Calculated properties

HSE06 hybrid DFT predicts that ordered Mg0.4Hg0.2Zn0.4Te (R3m) ([0001], [11-20] shear strain component = +2.25%) has a calculated band gap of 1.43 eV.
Measurements on unstrained NbN (δ, cubic, Fm-3m) find a band gap of 0 eV (a metal, no gap). HSE06 hybrid DFT predicts that delta′-niobium nitride (uniaxially strained by -0.75% along [1-100]) has a calculated band gap of 0.00 eV.
HSE06 hybrid DFT predicts that Pt2CoAl3 (P4/mmm) (+1.5% uniaxial strain along [110]) has a calculated band gap of 0.00 eV.
HSE06 hybrid DFT gives Ca1 Cd2 Cs2 Se4 (C2/m) a calculated band gap of 2.49 eV.
HSE06 hybrid DFT gives rock-salt tantalum monoxide (cell parameters taken from TaC) a calculated band gap of 0.00 eV.
r2SCAN-L predicts that Ag1 Hf2 In1 (P4/mmm) has a calculated band gap of 0.00 eV.
DFT-LDA predicts that N3 Nb3 P1 Ta1 (Cm) has a calculated band gap of 0.00 eV.
PBE0 gives As2 B2 Ga1 N1 (P3m1) (at 1.5 GPa) a calculated band gap of 1.60 eV.
HSE06 hybrid DFT predicts that CaCu2SiS4 (I-42m) has a calculated band gap of 3.10 eV.
In the lab, unstrained HfO2 (monoclinic, P21/c) shows a band gap of 5.8 eV. HLE17 gives monoclinic HfO2 (P21/c) (+3% shear strain between [100] and [010]) a calculated band gap of 4.32 eV.
r2SCAN meta-GGA predicts that Heusler MnCo2Ti (Fm-3m) (remark: doubtful) has a calculated band gap of 0.00 eV.
r2SCANh predicts that ordered MgSe0.5Te0.5 (P4/mmm) has a calculated band gap of 1.74 eV.
HSEsol predicts that Pd1 Si2 Y1 (R-3m) (cell parameters taken from YPdGe2) has a calculated band gap of 0.00 eV.
DD-RSH-CAM+SOC predicts that silver(III) oxide (Ag2O3) (Fdd2) (uniaxially strained by +1.5% along [001]) has a calculated band gap of 2.28 eV.
r2SCAN meta-GGA gives Cr1 O4 Sn1 (P213) a calculated band gap of 1.93 eV.
evGW0@r2SCAN predicts that Na3HF2 (Immm) (+0.8% uniaxial strain along [001]) has a calculated band gap of 8.69 eV.
DFT (PBEsol) predicts that Fe1 Ir5 (Cmmm) (uniaxially strained by +2.4% along [100]) has a calculated band gap of 0.00 eV.
DFT (PBEsol) predicts that Ir1 La1 (C2/m) has a calculated band gap of 0.00 eV.
HSEsol predicts that Ag1 C1 O1 P1 (P21/m) has a calculated band gap of 2.36 eV.
HSEsol predicts that ordered BaYAgS2Te0.5Se0.5 (Amm2) has a calculated band gap of 1.81 eV.
rVV10 gives Ca1 Ir4 Y1 (F-43m) a calculated band gap of 0.00 eV.
DD-RSH-CAM predicts that ordered Mg0.25Zn0.75S0.25Se0.75 (P3m1) has a calculated band gap of 3.37 eV.
LDA (VWN) predicts that Li1 Te2 V1 (P63/mmc) has a calculated band gap of 0.35 eV.
mTASK predicts that ordered Mg0.5Zn0.5Se0.75Te0.25 (R3m) has a calculated band gap of 2.37 eV.
GAM gives ordered InP0.5Sb0.5 (C2/m) a calculated band gap of 0.00 eV.
CAM-B3LYP predicts that Bi1 Cu1 O2 (P63/mmc) has a calculated band gap of 4.51 eV.
DFT-LDA gives Ga3 O8 Sc1 Zn2 (R-3m) a calculated band gap of 2.64 eV.
B1WC predicts that ordered Ga0.625Al0.375Sb0.5As0.5 (Amm2) (uniaxially strained by +3% along [100]) has a calculated band gap of 0.78 eV.
r2SCAN meta-GGA gives Ge7 Pb1 (P-4m2) a calculated band gap of 0.00 eV.
HSE06 hybrid DFT gives N1 V1 W1 (P2/m) a calculated band gap of 0.00 eV.
vdW-DF3-opt1 gives CrIr (Pmma) a calculated band gap of 0.00 eV.
r2SCAN+rVV10 predicts that diphosphorus triselenide (P2Se3) (P21/m) has a calculated band gap of 0.17 eV.